According to RPBE on rescaled r2SCAN geometries, a pair of substitutional Ti and P atoms on the Mo sublattice of Mo (Im-3m, cubic) (supercell of 108 sites, pair 2.73 Å apart on sites 2.73 Å apart, no host atom adjacent to both) (remark: the same calculation in r2SCAN missed its lab check on indium's pairs in Cu and Ag) has a binding energy (positive if they attract) of -0.112 eV.